* C3H5AuClN (space group P21/m), P = 2 GPa: r2SCANh theoretical smallest direct gap 4.320 eV